crystal	case	theory	remark	forward barrier from the adsorbed state [eV]	TS energy relative to isolated reactants [eV]	back-reaction barrier from the surface-bound products [eV]	overall barrier Eb (biggest climb from any state to a downstream state, up to and including desorption) [eV]
α-cristobalite SiO2(101) with a single-silanol density of 4.9 nm⁻²	reaction O-WF5* + H2Se → O-WF4(SeH)* + HF (co-reactant's ligand exchange; following O-H* + WF6 → O-WF5* + HF; the grafted W is bonded to one O of the surface), 1.63 nm² supercell	HSE06-D3(BJ)//r²SCAN+rVV10	r2SCAN+rVV10 missed its lab check on barriers; a higher saddle may lie on the way	1.01	0.55	0.53	1.01